| formula | case | theory | remark | result |
|---|---|---|---|---|
| the gas-phase reaction Si(CH3)3(OCH3) + cyclo[NHSiH2NHSiH2] → Si(CH3)3(NHSiH2NHSiH2OCH3) | second reactant: a molecular model of a silazane ring of two Si; surface modeled: silicon nitride | transition-state theory with Eckart tunneling on ωB97M-V//ωB97X-D3(BJ) | not checked against measurements; a structure keeps a stray imaginary mode | log₁₀ reaction probability per collision (100 °C, high-pressure limit) -14.6; log₁₀ reaction probability per collision (200 °C, high-pressure limit) -13.2; log₁₀ reaction probability per collision (300 °C, high-pressure limit) -12.2; log₁₀ reaction probability per collision (400 °C, high-pressure limit) -11.5 |
| addition reaction WO2Cl2 + SiH4 → WH(O)(SiH3O)Cl2 in the gas phase | - | transition-state theory with Eckart tunneling on ωB97M-V//ωB97X-D3(BJ) | not checked against measurements; may be far slower at low pressure | log₁₀ reaction probability per collision (100 °C, high-pressure limit) -13.6; log₁₀ reaction probability per collision (200 °C, high-pressure limit) -11.6; log₁₀ reaction probability per collision (300 °C, high-pressure limit) -10.3; log₁₀ reaction probability per collision (400 °C, high-pressure limit) -9.3 |
| homogeneous gas-phase silylation step Zn(CH3)2 + Si2H6 → Zn(SiH3)(CH3) + SiH3CH3 | - | transition-state theory with Eckart tunneling on ωB97M-V//ωB97X-D3(BJ) | not checked against measurements | log₁₀ reaction probability per collision (100 °C, high-pressure limit) -26.3; log₁₀ reaction probability per collision (200 °C, high-pressure limit) -21.7; log₁₀ reaction probability per collision (300 °C, high-pressure limit) -18.7; log₁₀ reaction probability per collision (400 °C, high-pressure limit) -16.6 |
| the gas-phase reaction Hf(CH3O)(MeCp)2(CH3) + cyclo[NHSiH2NHSiH2] → Hf(NHSiH2NHSiH2OCH3)(MeCp)2(CH3) | second reactant: a molecular model of a silazane ring of two Si; surface modeled: silicon nitride | transition-state theory with Eckart tunneling on ωB97M-V//ωB97X-D3(BJ) | not checked against measurements; a structure keeps a stray imaginary mode; overstated, as the saddle lies below the reactants | log₁₀ reaction probability per collision (100 °C, high-pressure limit) -5.6; log₁₀ reaction probability per collision (200 °C, high-pressure limit) -5.9; log₁₀ reaction probability per collision (300 °C, high-pressure limit) -6.2; log₁₀ reaction probability per collision (400 °C, high-pressure limit) -6.3 |
| the gas-phase reaction Al(CH3)3 + HOSiH2OSiH2OH → Al(OSiH2OSiH2OH)(CH3)2 + CH4 | second reactant: a molecular model of a pair of neighbouring silanols; surface modeled: silica | transition-state theory with Eckart tunneling on ωB97M-V//ωB97X-D3(BJ) | not checked against measurements; a proton relay through the neighboring OH wasn't searched, and can be far lower; overstated, as the saddle lies below the reactants | log₁₀ reaction probability per collision (100 °C, high-pressure limit) -3.1; log₁₀ reaction probability per collision (200 °C, high-pressure limit) -3.8; log₁₀ reaction probability per collision (300 °C, high-pressure limit) -4.2; log₁₀ reaction probability per collision (400 °C, high-pressure limit) -4.5 |
| amorphous Al2O3 with 7.2×10¹⁴ OH/cm² | reaction [C6H6N]* + Mo(NtBu)2(NMe2)2 → NMe2* + [C6H6N]Mo(NtBu)2(NMe2) (Mo(NtBu)2(NMe2)2 = bis(tert-butylimido)bis(dimethylamido)molybdenum) at a full inhibitor layer of aniline (bound by aniline + OH* → C6H6N* + H2O; 4.5 per nm²), 1.11 nm² slab cell, gas phase at 10 Pa | transition-state theory on rev-vdW-DF2//r2SCAN+rVV10 | not checked against measurements; a higher saddle may lie on the way; a surface atom is drawn up, over an unknown barrier; an inhibitor lifts off the surface, over an unknown barrier; from a constrained structure, not a true saddle; includes a rearrangement of the surface; one patch of a glass that a learned potential made; the slab has a lower form; the top may be a constrained point on the way into the layer; with estimated vibrations | log10 of the reaction probability per surface collision at 250 °C -33.6 |
| a-Si3N4 surface bearing 4.3 NH2 groups and 4.3 NH groups per nm² | reaction [C5H7O2]* + Hf(OtBu)4 → OtBu* + [C5H7O2]Hf(OtBu)3 (Hf(OtBu)4 = tetrakis(tert-butoxo)hafnium) at a full inhibitor layer of acetylacetone (enol) (bound by Hacac + NH2* → C5H7O2* + NH3; 3.4 per nm²), 1.16 nm² slab cell, gas phase at 10 Pa | transition-state theory on r2SCAN+rVV10 | not checked against measurements; from a constrained structure, not a true saddle; its edge-sharing tetrahedra may be unusually reactive; one patch of a glass that a learned potential made; the slab has a lower form; with estimated vibrations | log10 of the reaction probability per surface collision at 250 °C -69.9 |
| metathesis reaction SiH2I2 + Zn(C2H5)2 → SiH2ICH2CH3 + Zn(C2H5)I in the gas phase | - | transition-state theory with Eckart tunneling on ωB97M-V//ωB97X-D3(BJ) | not checked against measurements | log₁₀ reaction probability per collision (100 °C, high-pressure limit) -15.7; log₁₀ reaction probability per collision (200 °C, high-pressure limit) -13.8; log₁₀ reaction probability per collision (300 °C, high-pressure limit) -12.5; log₁₀ reaction probability per collision (400 °C, high-pressure limit) -11.6 |